Relaxed structures from a DFT study of interstitial Ni at the P core of the perfect 60° dislocation in GaP (F-43m)

They can include metastable forms and reference structures, such as a clean host or a free molecule. Learned potentials proposed many of the starting structures, and made any amorphous part.

The defect in the dipole's cell (Ga288NiP288, charge +2), relaxed in r2SCAN:
577
Lattice="18.2202 -18.9769 -0.8794 21.7806 18.9769 0.4988 0 0 15.4207" pbc="T T T"
P 23.846 -0.409 -0.215
P 22.121 -3.558 0.011
Ga 17.638 -2.77 -0.01
Ga 24.337 -2.75 0.014
P 20.068 -6.717 0.15
Ga 22.285 -5.926 0.133
P 15.488 -3.609 0.094
P 19.85 -16.205 0.189
Ga 15.506 -15.426 0.241
Ga 22.13 -15.398 0.191
P 22.294 -13.029 0.22
Ga 17.865 -12.25 0.243
Ga 24.561 -12.259 0.247
P 17.908 -9.888 0.245
P 24.619 -9.867 0.222
Ga 20.121 -9.084 0.206
P 26.878 -6.637 0.199
Ga 15.649 -5.969 0.206
P 29.165 -3.286 0.18
P 15.655 -13.07 0.297
Ga 13.548 -9.192 0.339
Ga 26.871 -9.056 0.265
P 13.512 -6.877 0.329
Ga 29.132 -5.746 0.261
Ga 11.231 -3.047 0.309
P 11.333 -9.911 0.477
Ga 31.623 -2.629 0.471
Ga 9.119 -6.113 0.58
P 38.895 -0.419 0.633
P 6.895 -6.777 0.679
P 9.094 -3.799 0.687
P 32.25 -0.309 0.703
Ga 34.562 0.425 0.663
Ga 4.95 -2.754 0.82
Ni 11.631 -0.792 0.844
P 35.063 2.757 0.8
Ga 33.119 6.754 0.918
P 5.496 -0.421 0.989
Ga 1.17 0.427 1.011
Ga 30.904 3.806 0.96
P 30.894 6.101 1.017
Ga 7.802 0.355 1.057
P 8.481 2.654 1.107
P 28.747 3.002 1.115
Ga 28.673 9.879 1.115
P 10.878 5.804 1.239
Ga 26.5 6.807 1.194
P 13.133 9.104 1.244
P 26.465 9.134 1.21
Ga 10.896 3.365 1.289
P 24.338 5.953 1.308
Ga 13.132 6.688 1.302
P 19.873 9.081 1.333
Ga 15.393 9.891 1.312
Ga 22.089 9.884 1.305
P 22.141 12.246 1.331
P 15.452 12.28 1.313
Ga 24.353 13.061 1.288
P 15.608 2.734 1.43
Ga 24.464 3.604 1.368
P 17.692 5.918 1.37
Ga 19.914 6.715 1.362
Ga 17.725 13.042 1.353
P 17.918 15.409 1.411
P 24.512 15.423 1.362
Ga 20.203 16.216 1.417
P 22.313 2.757 1.46
Ga 17.837 3.546 1.454
P 13.779 -0.552 1.618
Ga 15.965 0.364 1.569
P 20.522 -0.416 1.694
P 27.155 -0.335 1.709
Ga 22.694 0.412 1.673
P 18.761 -3.567 1.945
Ga 20.949 -2.763 1.91
P 25.571 -3.505 1.985
Ga 14.37 -2.859 2.018
Ga 27.827 -2.649 2.037
Ga 29.069 0.87 1.965
Ga 18.784 -15.402 2.125
Ga 21.188 -12.237 2.148
P 21.242 -9.867 2.137
Ga 23.48 -9.079 2.14
P 16.752 -6.744 2.138
P 23.446 -6.699 2.077
Ga 18.94 -5.93 2.07
Ga 25.682 -5.887 2.103
P 16.543 -16.236 2.157
P 18.952 -13.039 2.164
Ga 14.604 -12.262 2.24
P 27.995 -9.897 2.212
Ga 16.812 -9.1 2.178
P 30.266 -6.603 2.219
P 12.329 -3.901 2.195
P 14.625 -9.927 2.269
Ga 12.42 -6.185 2.277
Ga 10.218 -9.173 2.422
Ga 32.558 -5.876 2.356
P 32.715 -3.491 2.405
P 10.204 -6.864 2.477
Ga 35.064 -2.748 2.465
Ga 5.831 -5.988 2.628
P 35.576 -0.415 2.58
Ga 37.864 0.401 2.57
P 5.885 -3.647 2.723
Ga 8.075 -2.989 2.653
Ga 31.361 0.692 2.671
Ga 34.1 3.639 2.747
P 34.176 5.966 2.826
P 10.791 -0.964 2.859
P 2.226 -0.396 2.926
Ga 4.517 0.423 2.95
P 31.898 2.963 2.858
P 8.644 -0.703 2.966
P 5.012 2.761 2.992
Ga 7.353 3.496 3.038
Ga 29.8 6.827 2.966
P 29.768 9.136 3.021
Ga 27.648 3.76 3.064
P 7.463 5.887 3.06
P 27.606 6.07 3.105
Ga 9.741 6.656 3.141
P 14.306 5.907 3.248
Ga 23.229 6.737 3.239
P 16.521 9.09 3.246
P 23.183 9.091 3.225
Ga 12.008 9.943 3.152
Ga 25.375 9.905 3.153
P 25.405 12.246 3.198
P 12.164 2.661 3.271
P 25.568 2.806 3.301
Ga 14.423 3.526 3.331
P 21.037 5.924 3.293
Ga 16.55 6.712 3.285
Ga 18.763 9.875 3.261
P 18.826 12.245 3.277
Ga 21.066 13.045 3.27
P 21.262 15.408 3.334
Ga 23.506 16.242 3.314
P 18.995 2.754 3.403
Ga 21.187 3.564 3.372
Ga 12.648 0.343 3.509
P 17.154 -0.423 3.562
P 23.843 -0.408 3.639
Ga 19.343 0.398 3.571
Ga 25.976 0.484 3.591
Ga 17.622 -2.762 3.849
P 22.119 -3.556 3.867
Ga 24.335 -2.749 3.869
P 19.856 -16.206 4.042
Ga 22.138 -15.403 4.043
P 20.068 -6.716 4.006
Ga 22.284 -5.924 3.988
P 15.481 -3.62 3.958
P 29.165 -3.287 4.035
Ga 11.186 -3.028 4.032
Ga 15.505 -15.426 4.096
P 22.297 -13.032 4.074
Ga 24.566 -12.266 4.101
Ga 17.865 -12.248 4.098
P 17.908 -9.886 4.102
P 24.621 -9.872 4.077
Ga 20.121 -9.082 4.061
Ga 26.872 -9.059 4.121
P 26.878 -6.639 4.054
Ga 15.644 -5.971 4.07
Ga 29.132 -5.747 4.116
P 15.656 -13.07 4.154
Ga 13.537 -9.164 4.216
P 13.493 -6.842 4.22
P 11.327 -9.899 4.328
Ga 31.621 -2.629 4.325
Ga 9.11 -6.121 4.428
P 6.889 -6.777 4.532
P 9.083 -3.811 4.535
P 38.906 -0.42 4.485
Ga 34.558 0.426 4.516
P 32.247 -0.309 4.557
Ga 4.989 -2.745 4.691
P 35.062 2.757 4.655
Ga 30.905 3.81 4.815
Ga 33.118 6.764 4.772
P 5.585 -0.42 4.87
Ga 1.187 0.425 4.858
P 30.894 6.106 4.871
Ga 7.93 0.345 4.953
P 8.5 2.666 4.98
P 28.747 3.005 4.97
Ga 26.499 6.808 5.049
Ga 28.67 9.881 4.97
Ga 10.91 3.387 5.149
P 10.879 5.815 5.095
P 13.134 9.101 5.099
P 26.464 9.134 5.065
Ga 24.366 13.068 5.145
Ga 24.462 3.603 5.223
P 17.697 5.926 5.225
P 24.337 5.953 5.163
Ga 13.133 6.684 5.156
Ga 19.917 6.721 5.216
P 19.877 9.086 5.188
Ga 15.393 9.889 5.166
Ga 22.094 9.889 5.16
P 15.453 12.279 5.168
P 22.151 12.251 5.187
Ga 17.726 13.041 5.207
P 24.541 15.43 5.224
P 15.624 2.747 5.29
P 22.31 2.757 5.314
Ga 17.845 3.559 5.309
P 17.921 15.409 5.266
Ga 20.207 16.216 5.271
P 13.848 -0.486 5.459
P 20.506 -0.415 5.54
Ga 16.011 0.392 5.46
Ga 22.682 0.411 5.523
P 27.158 -0.334 5.561
P 18.756 -3.565 5.797
P 25.572 -3.503 5.838
Ga 14.34 -2.813 5.843
Ga 20.944 -2.761 5.764
Ga 29.07 0.873 5.819
P 23.447 -6.698 5.93
Ga 18.939 -5.928 5.925
Ga 27.827 -2.648 5.891
P 16.543 -16.237 6.008
Ga 18.783 -15.4 5.974
P 18.952 -13.037 6.017
Ga 21.188 -12.235 5.999
P 21.243 -9.865 5.989
Ga 16.813 -9.099 6.036
Ga 23.48 -9.078 5.992
P 16.752 -6.744 5.997
Ga 25.683 -5.885 5.956
P 12.229 -3.686 6.036
Ga 14.603 -12.261 6.096
P 14.626 -9.925 6.126
P 27.995 -9.899 6.069
P 30.266 -6.605 6.073
Ga 12.364 -6.024 6.118
Ga 32.557 -5.877 6.21
Ga 10.227 -9.156 6.275
P 10.198 -6.843 6.332
P 32.713 -3.492 6.259
Ga 35.061 -2.749 6.316
P 35.573 -0.415 6.43
Ga 37.858 0.401 6.413
Ga 5.848 -5.969 6.488
Ga 8.152 -2.963 6.535
Ga 31.362 0.693 6.527
P 5.944 -3.624 6.591
Ga 34.1 3.641 6.601
P 31.898 2.964 6.712
P 34.175 5.969 6.678
P 2.236 -0.395 6.775
Ga 4.535 0.42 6.797
P 5.013 2.761 6.849
Ga 29.804 6.837 6.821
P 8.807 -0.702 6.906
Ga 7.351 3.493 6.902
Ga 27.65 3.764 6.918
P 7.463 5.885 6.919
P 29.775 9.147 6.875
P 27.609 6.075 6.959
Ga 9.742 6.654 7.001
Ga 12.008 9.94 7.006
Ga 25.381 9.913 7.009
P 12.176 2.643 7.104
P 14.307 5.907 7.104
P 21.039 5.928 7.148
Ga 16.55 6.713 7.14
Ga 23.231 6.742 7.094
P 16.522 9.091 7.101
P 23.188 9.096 7.08
Ga 18.764 9.876 7.116
P 18.828 12.246 7.131
P 25.418 12.256 7.056
Ga 21.07 13.046 7.124
P 25.571 2.809 7.155
Ga 14.419 3.524 7.181
Ga 21.19 3.568 7.229
P 21.268 15.408 7.187
Ga 23.515 16.243 7.167
Ga 12.651 0.292 7.292
P 18.999 2.758 7.259
P 17.173 -0.416 7.438
Ga 19.358 0.404 7.435
Ga 25.978 0.485 7.441
P 23.846 -0.407 7.487
P 22.12 -3.556 7.718
Ga 17.614 -2.759 7.698
Ga 24.336 -2.749 7.722
Ga 22.286 -5.925 7.841
P 15.458 -3.596 7.79
P 19.85 -16.204 7.891
Ga 15.506 -15.428 7.949
Ga 22.129 -15.394 7.891
P 22.294 -13.026 7.925
P 24.619 -9.866 7.93
Ga 20.123 -9.083 7.915
P 20.07 -6.716 7.858
P 26.878 -6.635 7.908
Ga 15.634 -5.952 7.915
P 29.165 -3.285 7.89
P 15.658 -13.073 8.007
Ga 24.561 -12.258 7.952
Ga 17.866 -12.25 7.952
P 17.91 -9.888 7.957
Ga 13.527 -9.13 8.048
Ga 26.871 -9.053 7.973
P 13.469 -6.795 8.03
Ga 29.132 -5.745 7.97
Ga 11.2 -2.965 8.031
P 10.711 -0.691 8.02
P 11.328 -9.896 8.18
Ga 31.622 -2.628 8.179
Ga 9.105 -6.135 8.294
P 38.89 -0.421 8.328
P 6.885 -6.784 8.393
P 9.106 -3.839 8.419
P 32.25 -0.309 8.412
Ga 34.561 0.426 8.369
Ga 4.99 -2.747 8.546
P 35.063 2.759 8.509
Ga 33.12 6.766 8.625
P 5.542 -0.424 8.748
Ga 1.161 0.429 8.691
Ga 30.906 3.811 8.669
P 30.896 6.107 8.725
Ga 7.886 0.334 8.811
P 8.49 2.653 8.845
P 28.748 3.006 8.824
Ga 28.669 9.876 8.826
P 10.878 5.796 8.948
Ga 26.5 6.808 8.904
P 26.464 9.133 8.921
Ga 10.903 3.35 8.977
P 24.339 5.954 9.017
Ga 13.127 6.68 9.007
P 13.133 9.098 8.954
P 19.877 9.086 9.043
Ga 15.391 9.888 9.02
Ga 22.094 9.889 9.015
P 15.451 12.277 9.022
P 22.15 12.25 9.042
Ga 24.366 13.066 9
P 15.622 2.74 9.145
Ga 24.465 3.605 9.077
P 17.696 5.924 9.08
Ga 19.917 6.721 9.071
Ga 17.723 13.04 9.06
P 17.916 15.407 9.117
P 24.543 15.425 9.079
Ga 20.2 16.214 9.119
P 22.316 2.758 9.168
Ga 17.844 3.556 9.164
P 13.841 -0.498 9.311
Ga 16.012 0.385 9.333
P 20.531 -0.414 9.391
P 27.156 -0.333 9.416
Ga 22.7 0.413 9.376
P 18.756 -3.566 9.644
Ga 20.947 -2.762 9.615
P 25.572 -3.503 9.693
Ga 14.361 -2.812 9.714
Ga 27.828 -2.647 9.746
Ga 29.071 0.872 9.672
Ga 18.783 -15.403 9.828
P 21.243 -9.866 9.844
Ga 23.48 -9.077 9.847
P 16.747 -6.736 9.84
P 23.448 -6.697 9.785
Ga 18.938 -5.928 9.775
Ga 25.683 -5.885 9.812
P 16.544 -16.239 9.862
P 18.954 -13.04 9.872
Ga 14.601 -12.254 9.94
Ga 21.188 -12.235 9.855
P 27.993 -9.893 9.919
Ga 16.811 -9.094 9.885
P 30.265 -6.603 9.928
P 12.279 -3.761 9.931
P 14.62 -9.913 9.958
Ga 12.383 -6.084 9.986
Ga 10.227 -9.174 10.133
Ga 32.557 -5.876 10.064
P 32.713 -3.491 10.113
P 10.202 -6.866 10.191
Ga 35.061 -2.749 10.17
Ga 5.847 -5.973 10.346
P 35.574 -0.416 10.285
Ga 37.861 0.399 10.269
P 5.945 -3.627 10.449
Ga 8.161 -2.978 10.402
Ga 31.363 0.694 10.381
Ga 34.101 3.642 10.455
P 34.176 5.971 10.532
P 2.17 -0.393 10.617
Ga 4.43 0.439 10.616
P 31.899 2.965 10.567
P 4.992 2.767 10.696
Ga 7.335 3.508 10.748
Ga 29.804 6.829 10.676
P 29.773 9.138 10.73
Ga 27.65 3.76 10.774
P 7.455 5.896 10.768
P 27.608 6.071 10.814
Ga 9.735 6.662 10.839
P 8.784 -0.707 10.852
Ga 23.234 6.743 10.949
P 23.188 9.097 10.935
Ga 12.007 9.944 10.859
Ga 25.382 9.912 10.864
P 25.416 12.256 10.912
P 12.159 2.638 10.963
P 25.57 2.807 11.011
Ga 14.422 3.52 11.035
P 14.302 5.903 10.958
P 21.042 5.931 11.002
Ga 16.548 6.71 10.994
P 16.519 9.089 10.956
Ga 18.762 9.874 10.97
P 18.823 12.243 10.985
Ga 21.063 13.043 10.977
P 21.252 15.406 11.037
Ga 23.492 16.239 11.009
P 19.009 2.76 11.111
Ga 21.197 3.572 11.082
Ga 12.699 0.321 11.176
P 17.223 -0.418 11.277
P 23.846 -0.408 11.347
Ga 19.395 0.408 11.283
Ga 25.979 0.484 11.299
P 22.12 -3.557 11.572
Ga 17.637 -2.763 11.557
Ga 24.337 -2.749 11.577
Ga 22.126 -15.395 11.749
P 20.068 -6.717 11.71
Ga 22.285 -5.925 11.696
P 15.483 -3.598 11.652
P 29.165 -3.285 11.745
P 19.848 -16.205 11.751
Ga 15.507 -15.428 11.801
P 22.294 -13.026 11.783
Ga 17.866 -12.25 11.805
Ga 24.56 -12.257 11.809
P 17.909 -9.887 11.806
P 24.619 -9.865 11.786
Ga 20.122 -9.084 11.769
Ga 26.872 -9.057 11.83
P 26.878 -6.637 11.764
Ga 15.646 -5.958 11.771
Ga 29.132 -5.746 11.826
P 15.656 -13.071 11.853
Ga 13.538 -9.161 11.903
P 13.493 -6.834 11.889
Ga 11.23 -3.138 11.916
P 11.331 -9.902 12.04
Ga 31.623 -2.628 12.035
P 10.765 -0.828 11.953
P 6.877 -6.802 12.249
Ga 9.103 -6.178 12.153
P 38.886 -0.421 12.192
Ga 34.563 0.425 12.225
P 9.09 -3.884 12.281
P 32.251 -0.309 12.266
Ga 4.95 -2.758 12.382
P 35.063 2.758 12.363
P 5.403 -0.412 12.546
Ga 30.906 3.809 12.525
Ga 33.121 6.761 12.483
Ga 1.155 0.43 12.562
Ga 7.653 0.364 12.603
P 30.895 6.105 12.582
P 8.446 2.648 12.685
P 28.748 3.004 12.681
Ga 28.664 9.861 12.68
Ga 10.873 3.395 12.81
P 10.867 5.821 12.791
Ga 26.497 6.801 12.759
P 13.132 9.104 12.807
P 26.458 9.125 12.776
Ga 24.463 3.602 12.933
P 17.702 5.933 12.934
P 24.335 5.95 12.873
Ga 13.129 6.688 12.858
Ga 19.922 6.724 12.925
P 19.876 9.088 12.897
Ga 15.392 9.89 12.874
Ga 22.092 9.888 12.869
P 22.142 12.248 12.895
P 15.451 12.279 12.877
Ga 17.723 13.041 12.916
Ga 24.355 13.062 12.852
P 24.512 15.422 12.924
P 15.639 2.754 12.997
P 22.313 2.756 13.025
Ga 17.86 3.568 13.016
P 17.914 15.408 12.973
Ga 20.197 16.214 12.976
P 13.955 -0.48 13.109
Ga 16.105 0.407 13.163
Ga 22.697 0.411 13.238
P 20.526 -0.415 13.257
P 27.157 -0.334 13.273
P 18.766 -3.571 13.504
P 25.571 -3.503 13.549
Ga 20.953 -2.763 13.473
Ga 29.071 0.871 13.53
P 23.446 -6.698 13.641
Ga 18.943 -5.933 13.632
Ga 14.379 -2.826 13.574
Ga 27.827 -2.648 13.601
P 16.542 -16.235 13.72
Ga 18.783 -15.403 13.688
P 18.951 -13.039 13.728
Ga 21.187 -12.236 13.712
P 21.241 -9.866 13.701
Ga 16.815 -9.101 13.74
Ga 23.479 -9.078 13.704
P 16.754 -6.744 13.696
Ga 25.682 -5.886 13.667
Ga 14.606 -12.27 13.796
P 14.63 -9.936 13.814
P 27.994 -9.898 13.778
P 30.265 -6.604 13.784
Ga 12.411 -6.138 13.846
P 12.326 -3.826 13.815
Ga 32.557 -5.876 13.921
Ga 10.229 -9.178 13.995
P 32.714 -3.491 13.97
Ga 35.063 -2.749 14.029
P 10.213 -6.868 14.054
P 35.575 -0.415 14.144
Ga 37.862 0.402 14.133
Ga 5.819 -6.007 14.197
Ga 8.059 -3.028 14.219
Ga 31.364 0.691 14.237
P 5.866 -3.67 14.289
P 10.603 -0.768 14.34
Ga 34.102 3.638 14.311
P 31.899 2.962 14.423
P 34.177 5.965 14.389
P 8.466 -0.714 14.492
P 2.18 -0.394 14.487
Ga 4.446 0.438 14.506
Ga 29.803 6.828 14.533
P 4.994 2.767 14.557
Ga 7.334 3.509 14.601
Ga 27.65 3.76 14.63
P 7.455 5.896 14.626
P 29.774 9.138 14.587
P 27.607 6.071 14.67
Ga 9.737 6.654 14.707
Ga 12.007 9.942 14.716
Ga 25.37 9.897 14.719
Ga 12.764 0.54 14.792
P 12.184 2.79 14.788
P 14.321 5.946 14.811
Ga 23.228 6.735 14.805
P 16.527 9.103 14.811
P 23.178 9.087 14.79
Ga 18.768 9.882 14.826
P 18.825 12.248 14.841
P 25.393 12.236 14.765
Ga 21.064 13.045 14.834
P 25.569 2.807 14.866
Ga 14.466 3.582 14.887
Ga 21.191 3.566 14.939
P 21.036 5.925 14.858
Ga 16.565 6.731 14.85
P 21.252 15.407 14.895
Ga 23.49 16.241 14.87
P 19.001 2.756 14.97
P 17.199 -0.426 15.145
Ga 19.377 0.405 15.152
Ga 25.979 0.483 15.156
